Computed values

[MACE-MPA-0 (machine-learned potential)] ZnTeO4 (P2/c, monoclinic): lowest optical phonon at the zone centre (negative if imaginary) = 86.93 cm⁻¹
[PBEsol] SrPbSSe (R3m): volume = 27.8 Å³/atom
[r2SCAN] RbK3N4F2 (Cm, monoclinic), at 5 GPa: density of states within about 0.2 eV of the Fermi level = 0.403 states/eV per atom
[r2SCAN] gamma-tellurium dioxide (P2_12_12_1, orthorhombic), +3% shear strain between [010] and [001]: energy relative to the unstrained cell = 2.071 meV/atom, shear stress = 1.390 GPa
[PBEsol] K2Na4BiAs (Pmm2, orthorhombic): shear modulus (Hill average) = 8.18 GPa, Young's modulus (Hill average) = 20.43 GPa, Poisson's ratio (Hill average) = 0.249, longitudinal speed of sound in a polycrystal = 2.897 km/s, transverse speed of sound in a polycrystal = 1.675 km/s, elastic Debye temperature = 173.8 K
[LDA] Cd2Pb2SeTe3 (R3m, rhombohedral): volume = 36.6 Å³/atom
[r2SCAN+D4] AuGaS2 (I-42d, tetragonal): hole mass (harmonic mean over directions) = 0.222 m_e
[PBEsol] BaAg2S2 (I4_1/amd, tetragonal): elastic constant C33 = 109.6 GPa, elastic constant C44 = 7.54 GPa, Poisson's ratio (Hill average) = 0.345, longitudinal speed of sound in a polycrystal = 3.259 km/s, transverse speed of sound in a polycrystal = 1.586 km/s, elastic Debye temperature = 180.1 K
[HSE06+D3(BJ)] AuH4WNS4 (I-4, tetragonal), on the lattice of AgH4WNS4: calculated smallest direct gap = 2.495 eV
[r2SCAN] Ag2ZnPbTe4 (I-4): volume = 33.0 Å³/atom
[rMS-RPBEl] Ti4Ga3 (P6/mmm): calculated band gap = 0.00 eV
[r2SCAN] SrRuCoAs2 (I-4m2): resistivity from phonons at 300 K (in the basal plane) = 32.02 μΩ cm, resistivity from phonons at 300 K (along c) = 80.97 μΩ cm, electron-phonon coupling constant λ = 0.329, electrons' mean free path at 300 K = 5.769 nm
[B1WC] Ba2Tl2O5 (Ima2, orthorhombic), +1.2% biaxial strain in the (001) plane: calculated band gap = 0.00 eV
[PET-OMAD-S (machine-learned potential)] ordered CoSi1.5Ge0.5 (Pn-3m, cubic): shear modulus (Hill average) = 70.03 GPa, Young's modulus (Hill average) = 183.3 GPa, highest zone-centre vibration of the computed cell = 359.0 cm⁻¹, energy of mixing from CoSi2 and CoGe2 in the Fm-3m structure = 26.89 meV/atom, Poisson's ratio (Hill average) = 0.309, longitudinal speed of sound in a polycrystal = 6.560 km/s
[LDA] Ge6SSeTe4 (P3m1, trigonal): formation energy = -0.12 eV/atom
[PBEsol] YNiCuSi2 (I-4m2): volume = 14.9 Å³/atom